We ran GGA-PBEsol on Nb₅CrMn₄ [P4/mmm] and found that its density of states N(E) averaged over approximately E_F ± 0.2 eV is 0.612 states/eV per atom, its spin polarization ratio near the Fermi energy is -7.83 % and its maximum local spin moment is 0.246 μB.
When the Co_Mn defect in L12 MnPt₃ [Pm-3m] (1 of 8 replaced) is calculated with HSE12s, the maximum local spin moment is 4.438 μB.
We ran HSE on NbW2MoTe8 [Pmm2] (remark: doubtful: the average over energy may be far from the value at the Fermi level itself, and can even change the other way) and found that its density of states N(E) averaged over approximately E_F ± 0.4 eV is 0.223 states/eV per atom.
When the (10-11) face of IrRhPd [P-3m1] (film 9.2 angstroms in thickness) is calculated with r²SCAN, the density of states N(E) averaged over approximately E_F ± 0.2 eV is 1.361 states/eV per atom.